First-principles data

tetragonal HfO2 (P42/nmc) whose cation sites are 3.12% Gd and 3.12% Sc and whose O sites are 1.56% vacant for charge compensation, relaxed lattice parameters and positions (zero stress), one Hf30GdScO63 SQS, no configurational averaging; HSE06 hybrid DFT (remark: the same calculation in r2SCAN+rVV10 missed its lab check; the tetragonal cell is distorted, and is tetragonal only on average); mean static relative permittivity at constant strain 31.8; smallest principal static relative permittivity, strain-clamped 19.0; intermediate principal value of the clamped static dielectric tensor 33.0; largest eigenvalue of the static dielectric tensor at fixed strain 43.4
tetragonal Hf0.5Zr0.5O2 (P42/nmc) whose cation sites are 12.5% Gd and 6.25% Ce and whose O sites are 3.12% vacant for charge compensation, relaxed lattice parameters and positions (zero stress), one Hf13Zr13Gd4Ce2O62 SQS, no configurational averaging; HSE06 hybrid DFT (remark: the same calculation in r2SCAN+rVV10 missed its lab check; the tetragonal cell is distorted, and is tetragonal only on average; nearer to cubic than to tetragonal); mean static relative permittivity at constant strain 28.1; smallest principal static relative permittivity, strain-clamped 26.3; intermediate principal value of the clamped static dielectric tensor 28.1; largest eigenvalue of the static dielectric tensor at fixed strain 29.8
V-doped t-ZrO2 (P42/nmc) with 12.5% of cation sites substituted and 3.12% of cation sites vacant for charge compensation, relaxed lattice parameters and positions (zero stress), one Zr27V4O64 SQS, no configurational averaging; DFT (PBEsol) (remark: the same calculation in r2SCAN+rVV10 missed its lab check; the tetragonal cell is distorted, and is tetragonal only on average); mean static relative permittivity at constant strain 32.1; smallest principal static relative permittivity, strain-clamped 22.4; intermediate principal value of the clamped static dielectric tensor 34.1; largest eigenvalue of the static dielectric tensor at fixed strain 39.7
rutile cell of 8 TiO2 formula units with 2 Ti replaced with Al and 1 O atom removed, lowest arrangement found, (101) film strained 50% of the way to the lattice of SnO2, space group P1, the ideal rutile cell's axes, single domain at 0 K and fixed strain; DFT (PBEsol) (remark: the same calculation in r2SCAN+rVV10 missed its lab check; the cell is polar, so this may be a frozen ferroelectric's response; undoped rutile TiO2 comes out much too soft); average total (electronic + ionic) dielectric constant 54.6; out-of-plane static dielectric constant 77.7; static dielectric constant along a 28.8; static dielectric constant along b 30.6; static dielectric constant along c 104
rock-salt-structured MgO with Mg-site Be substitution (4 in 16 f.u.), single quasirandom supercell, lattice fixed at its zero-stress parameters, P1 symmetry, a ≤ b ≤ c in pseudocubic notation, single-domain state at 0 K; DFT (PBEsol) (remark: the same calculation in r2SCAN+rVV10 missed its lab check; r2SCAN+rVV10 misses the rise in permittivity seen in real (Be,Mg)O films); average total (electronic + ionic) dielectric constant 10.2; static dielectric constant along a 9.81; static dielectric constant along b 10.3; static dielectric constant along c 10.6
ZrO2 (Pca2₁) doped with Si at 6.25% of the cation sublattice, relaxed lattice parameters and positions (zero stress), one Zr30Si2O64 SQS, no configurational averaging; r2SCAN+rVV10; mean static relative permittivity at constant strain 26.8; clamped static relative permittivity along a (long axis) 19.7; static relative permittivity ε_r along the b axis at constant strain 29.1; static relative permittivity ε_r along the polar c-axis at constant strain 31.6
monoclinic (P21/c) Hf0.5Zr0.5O2 with Sr on 3.12% of the cation sites and compensating vacancies on 1.56% of the O sites, clamped to the polar phase's (001) plane at -1% biaxial strain, in its own lowest orientation, one quasi-random Zr16Hf15SrO63 cell; DFT (PBEsol) (remark: not checked against measurements); mean static relative permittivity at constant strain 19.0; clamped out-of-plane static dielectric constant with the long axis normal to the film and the 2-fold axis in-plane 16.2; ε_∞ (mean) 5.11; smallest principal static relative permittivity, strain-clamped 15.8; intermediate principal value of the clamped static dielectric tensor 20.3; largest eigenvalue of the static dielectric tensor at fixed strain 20.9
monoclinic (P21/c) HfO2 with Sm on 6.25% of the cation sites and compensating vacancies on 1.56% of the O sites, stress-free, one quasi-random Hf30Sm2O63 cell; r2SCAN meta-GGA; mean static relative permittivity at constant strain 17.7; smallest principal static relative permittivity, strain-clamped 15.0; intermediate principal value of the clamped static dielectric tensor 18.2; largest eigenvalue of the static dielectric tensor at fixed strain 19.9
polar orthorhombic (Pca21) HfO2 with Y on 6.25% of the cation sites and Ta on 6.25% of the cation sites, (001) film at 0% biaxial strain, one quasi-random Hf28Y2Ta2O64 cell; DFT-LDA (remark: not checked against measurements); mean static relative permittivity at constant strain 21.7; ε_zz^S (static, z along the film normal) 21.5; ε_∞ (mean) 5.19; clamped static relative permittivity along a (long axis) 19.5; static relative permittivity ε_r along the b axis at constant strain 24.2; static relative permittivity ε_r along the polar c-axis at constant strain 21.5
P21/c monoclinic phase of ZrO2 with La dopants at 12.5% of cation sites and charge-neutralizing O vacancies at 3.12% of sites, relaxed lattice parameters and positions (zero stress), one Zr28La4O62 SQS, no configurational averaging; HSE06 hybrid DFT; mean static relative permittivity at constant strain 20.8; smallest principal static relative permittivity, strain-clamped 18.1; intermediate principal value of the clamped static dielectric tensor 21.2; largest eigenvalue of the static dielectric tensor at fixed strain 23.0
monoclinic (P21/c) ZrO2 with In on 6.25% of the cation sites and compensating vacancies on 1.56% of the O sites, clamped to the polar phase's (111) plane at +2% biaxial strain, in its own lowest orientation, one quasi-random Zr30In2O63 cell; DFT (PBEsol) (remark: not checked against measurements); mean static relative permittivity at constant strain 21.7; out-of-plane static permittivity at fixed strain, long axis about 55° and twofold axis about 55° from the film normal, with the normal inside the obtuse monoclinic angle 22.2; ε_∞ (mean) 5.42; smallest principal static relative permittivity, strain-clamped 18.4; intermediate principal value of the clamped static dielectric tensor 22.9; largest eigenvalue of the static dielectric tensor at fixed strain 23.9
P42/nmc tetragonal Hf0.5Zr0.5O2:(Ta,N), Ta on 6.25% of cation sites, N on 3.12% of anion sites, relaxed lattice parameters and positions (zero stress), one Hf15Zr15Ta2O62N2 SQS, no configurational averaging; r2SCAN+rVV10 (remark: this method missed its lab check; the cell is held, and may deform if free; functionals disagree widely); mean static relative permittivity at constant strain 56.5; smallest principal static relative permittivity, strain-clamped 18.6; intermediate principal value of the clamped static dielectric tensor 68.2; largest eigenvalue of the static dielectric tensor at fixed strain 82.7
anatase TiO2 with 4 In for Ti and 2 O vacancies in 8 formula units, lowest arrangement found, stress-free, space group C2/m, the ideal anatase cell's axes a ≤ b, single domain at 0 K and fixed strain; DFT-LDA (remark: the same calculation in r2SCAN+rVV10 missed its lab check; the anatase cell is partly reconstructed); average total (electronic + ionic) dielectric constant 13.5; static dielectric constant along a 11.2; static dielectric constant along b 13.9; static dielectric constant along c 15.3
rutile cell of 8 TiO2 formula units with 1 Ti replaced with Mg and 1 O atom removed, lowest-energy configuration found, (101) film epitaxially strained to RuO2, space group P1, ideal rutile axes, single domain at 0 K and constant strain; DFT (PBEsol) (remark: the same calculation in r2SCAN+rVV10 missed its lab check; for one orientation of the dopants; the cell is polar, so this may be a frozen ferroelectric's response; undoped rutile TiO2 comes out much too soft); average total (electronic + ionic) dielectric constant 77.8; out-of-plane static dielectric constant 91.6; static dielectric constant along a 66.1; static dielectric constant along b 62.4; static dielectric constant along c 105
Ta,N-codoped polar orthorhombic HfO2 (Pca2₁) with Ta on 12.5% of cation sites and N on 6.25% of anion sites, relaxed lattice parameters and positions (zero stress), one Hf28Ta4O60N4 SQS, no configurational averaging; DFT (PBEsol); mean static relative permittivity at constant strain 24.0; clamped static relative permittivity along a (long axis) 21.5; static relative permittivity ε_r along the b axis at constant strain 25.8; static relative permittivity ε_r along the polar c-axis at constant strain 24.6
Sn-doped m-Hf0.5Zr0.5O2 (space group P21/c), 6.25 cat.% Sn, with uncompensated O vacancies at 1.56% of O sites, relaxed lattice parameters and positions (zero stress), one Hf15Zr15Sn2O63 SQS, no configurational averaging; DFT (PBEsol) (remark: not checked against measurements); mean static relative permittivity at constant strain 20.2; ε_∞ (mean) 5.26; smallest principal static relative permittivity, strain-clamped 16.5; intermediate principal value of the clamped static dielectric tensor 21.0; largest eigenvalue of the static dielectric tensor at fixed strain 23.0
Hf0.5Zr0.5O2, tetragonal, S.G. P42/nmc, 12.5% of cation sites occupied by Ce, film constrained in plane to the (001) net of the polar phase, biaxially strained by 0%, own lowest-energy orientation, alloy modeled by one Hf14Zr14Ce4O64 SQS; r2SCAN+rVV10 (remark: this method missed its lab check); mean static relative permittivity at constant strain 69.6; static κ normal to the film at fixed strain, in-plane fourfold axis 97.1; smallest principal static relative permittivity, strain-clamped 20.3; intermediate principal value of the clamped static dielectric tensor 82.6; largest eigenvalue of the static dielectric tensor at fixed strain 106.0
ZrO2 with the monoclinic P21/c structure and dual cation substitution by Sc (6.25%) and Nb (6.25%), relaxed lattice parameters and positions (zero stress), one Zr28Sc2Nb2O64 SQS, no configurational averaging; HSE06 hybrid DFT; mean static relative permittivity at constant strain 20.1; smallest principal static relative permittivity, strain-clamped 16.6; intermediate principal value of the clamped static dielectric tensor 21.0; largest eigenvalue of the static dielectric tensor at fixed strain 22.7
periodic stack of TiO2 and GeO2 (100) layers sharing one rutile lattice, single-domain P2/m phase at 0 K, repeating sequence of 7 and 1 cation layers, strain clamped at the stress-free state, undistorted rutile axes; r2SCAN+rVV10 with PBEsol's Born charges and ε∞ (remark: this method missed its lab check; undoped rutile TiO2 comes out much too soft); average total (electronic + ionic) dielectric constant 161; zero-frequency relative permittivity along the layer normal 83.2; static dielectric constant along a 83.3; static dielectric constant along b 116; static dielectric constant along c 282
calcium-doped tetragonal Hf0.5Zr0.5O2 (space group P42/nmc) with Ca on 6.25% of its cation sites and compensating vacancies on 3.12% of its O sites, film constrained in plane to the (001) net of the polar phase, biaxially strained by +2%, own lowest-energy orientation, alloy modeled by one Hf15Zr15Ca2O62 SQS; r2SCAN meta-GGA (remark: the same calculation in r2SCAN+rVV10 missed its lab check; the tetragonal cell is distorted, and is tetragonal only on average); mean static relative permittivity at constant strain 36.3; static κ normal to the film at fixed strain, in-plane fourfold axis 43.2; smallest principal static relative permittivity, strain-clamped 24.7; intermediate principal value of the clamped static dielectric tensor 33.3; largest eigenvalue of the static dielectric tensor at fixed strain 50.8
P42/nmc tetragonal Hf0.5Zr0.5O2:(Nb,N), Nb on 6.25% of cation sites, N on 3.12% of anion sites, relaxed lattice parameters and positions (zero stress), one Hf15Zr15Nb2O62N2 SQS, no configurational averaging; DFT-LDA (remark: the same calculation in r2SCAN+rVV10 missed its lab check; functionals disagree widely); mean static relative permittivity at constant strain 47.6; smallest principal static relative permittivity, strain-clamped 19.8; intermediate principal value of the clamped static dielectric tensor 58.4; largest eigenvalue of the static dielectric tensor at fixed strain 64.4
perovskite-type SrTiO3 in which lanthanum replaces 4 of the strontium atoms and gallium replaces 4 of the titanium atoms in 8 formula units, single quasirandom supercell, lattice fixed at its zero-stress parameters, P1 symmetry, a ≤ b ≤ c in pseudocubic notation, single-domain state at 0 K; DFT-LDA (remark: the same calculation in r2SCAN+rVV10 missed its lab check; the cell is polar, so this may be a frozen ferroelectric's response; omits the quantum motion that keeps real SrTiO3 non-polar); average total (electronic + ionic) dielectric constant 51.8; static dielectric constant along a 53.2; static dielectric constant along b 48.3; static dielectric constant along c 53.8
tetragonal (P42/nmc) Hf0.5Zr0.5O2 with Al on 6.25% of the cation sites and compensating vacancies on 1.56% of the O sites, clamped to the polar phase's (111) plane at +1% biaxial strain, in its own lowest orientation, one quasi-random Hf15Zr15Al2O63 cell; DFT (PBEsol) (remark: the same calculation in r2SCAN+rVV10 missed its lab check; the tetragonal cell is distorted, and is tetragonal only on average); mean static relative permittivity at constant strain 43.3; clamped out-of-plane static dielectric constant, with the fourfold axis tilted about 55° from the normal 42.4; smallest principal static relative permittivity, strain-clamped 19.8; intermediate principal value of the clamped static dielectric tensor 52.1; largest eigenvalue of the static dielectric tensor at fixed strain 57.9
La- and Nb-codoped o-HfO2 (Pca2₁), La at 6.25% and Nb at 6.25% of the cation sublattice, (001) thin film under -2% biaxial strain, one quasirandom Hf28La2Nb2O64 supercell; DFT (PBEsol) (remark: not checked against measurements); mean static relative permittivity at constant strain 23.3; ε_zz^S (static, z along the film normal) 24.3; ε_∞ (mean) 5.29; clamped static relative permittivity along a (long axis) 20.4; static relative permittivity ε_r along the b axis at constant strain 25.1; static relative permittivity ε_r along the polar c-axis at constant strain 24.3
Hf0.5Zr0.5O2:Ge (6.25 cat%) in the monoclinic P21/c phase, film constrained in plane to the (111) net of the polar phase, biaxially strained by +2%, own lowest-energy orientation, alloy modeled by one Hf15Zr15Ge2O64 SQS; DFT-LDA (remark: not checked against measurements); mean static relative permittivity at constant strain 19.7; out-of-plane static permittivity at fixed strain, long axis about 55° and twofold axis about 55° from the film normal, with the normal inside the obtuse monoclinic angle 20.1; ε_∞ (mean) 5.28; smallest principal static relative permittivity, strain-clamped 16.5; intermediate principal value of the clamped static dielectric tensor 20.8; largest eigenvalue of the static dielectric tensor at fixed strain 21.8
perovskite CaTiO3 with 1 Ca substituting for Ti and 1 O vacancy per 8 formula units, lowest-energy configuration found, zero stress, space group P1, pseudocubic axes a ≤ b ≤ c, single-domain response at 0 K and constant strain; r2SCAN+rVV10 with PBEsol's Born charges and ε∞ (remark: this method missed its lab check; the cell is polar, so this may be a frozen ferroelectric's response; r2SCAN+rVV10 overestimates undoped CaTiO3's permittivity); average total (electronic + ionic) dielectric constant 84.0; static dielectric constant along a 128; static dielectric constant along b 45.2; static dielectric constant along c 78.4
anatase TiO2 with 1 Si for Ti in 8 formula units, (101) film at +2% biaxial strain, space group Cm, the ideal anatase cell's axes, single domain at 0 K and fixed strain; DFT-LDA (remark: the same calculation in r2SCAN+rVV10 missed its lab check); average total (electronic + ionic) dielectric constant 39.2; out-of-plane static dielectric constant 32.3; static dielectric constant along a 35.0; static dielectric constant along b 58.1; static dielectric constant along c 24.5
ZrO2, tetragonal, S.G. P42/nmc, 6.25% of cation sites occupied by Si, film constrained in plane to the (001) net of the polar phase, biaxially strained by -3%, own lowest-energy orientation, alloy modeled by one Zr30Si2O64 SQS; DFT (PBEsol) (remark: the same calculation in r2SCAN+rVV10 missed its lab check; the tetragonal cell is distorted, and is tetragonal only on average); mean static relative permittivity at constant strain 30.0; out-of-plane static dielectric constant at fixed strain, with the fourfold axis along the film normal 21.1; smallest principal static relative permittivity, strain-clamped 20.4; intermediate principal value of the clamped static dielectric tensor 31.2; largest eigenvalue of the static dielectric tensor at fixed strain 38.3
polar orthorhombic (Pca21) ZrO2 with Ca on 3.12% of the cation sites and Ta on 6.25% of the cation sites, stress-free, one quasi-random Zr29Ta2CaO64 cell; DFT (PBEsol); mean static relative permittivity at constant strain 26.6; clamped static relative permittivity along a (long axis) 23.0; static relative permittivity ε_r along the b axis at constant strain 29.5; static relative permittivity ε_r along the polar c-axis at constant strain 27.3
polar orthorhombic (Pca21) Hf0.5Zr0.5O2 with Ta on 3.12% of the cation sites and N on 1.56% of the anion sites, stress-free, one quasi-random Zr16Hf15TaO63N cell; r2SCAN+rVV10; mean static relative permittivity at constant strain 23.3; clamped static relative permittivity along a (long axis) 20.3; static relative permittivity ε_r along the b axis at constant strain 25.2; static relative permittivity ε_r along the polar c-axis at constant strain 24.6
perovskite CaTiO3 with 2 Nb substituting for Ti and 1 Ca vacancy per 8 formula units, lowest-energy configuration found, zero stress, space group P1, pseudocubic axes a ≤ b ≤ c, single-domain response at 0 K and constant strain; DFT (PBEsol) (remark: the same calculation in r2SCAN+rVV10 missed its lab check; the cell is polar, so this may be a frozen ferroelectric's response; r2SCAN+rVV10 overestimates undoped CaTiO3's permittivity); average total (electronic + ionic) dielectric constant 108; static dielectric constant along a 144; static dielectric constant along b 97.4; static dielectric constant along c 81.7
P42/nmc tetragonal ZrO2 containing 12.5% scandium and 12.5% tantalum on the metal sites, relaxed lattice parameters and positions (zero stress), one Zr24Sc4Ta4O64 SQS, no configurational averaging; DFT (PBEsol) (remark: the same calculation in r2SCAN+rVV10 missed its lab check); mean static relative permittivity at constant strain 56.7; smallest principal static relative permittivity, strain-clamped 21.9; intermediate principal value of the clamped static dielectric tensor 58.9; largest eigenvalue of the static dielectric tensor at fixed strain 89.3